DFT results

Formula & Symmetry & System & Theory & Remark & Isotropic hyperfine interaction with the ²⁹Si nucleus [MHz] & Silicon-29 dipolar hyperfine coupling constant (A∥ − A_iso)/2 [MHz] \\
\hline
diamond cubic elemental silicon & Fd-3m, no. 227 & substitutional silver next to a hydrogen interstitial defect, charge +1, spin 1/2, about C1 symmetry, nucleus: Si with 4 Si at 2.36 to 2.37 Å, 3.76 Å from the atom with the most spin & r2SCAN on HSE06 geometries & the isotropic part lacks core polarization & -21.4 & -4.51 \\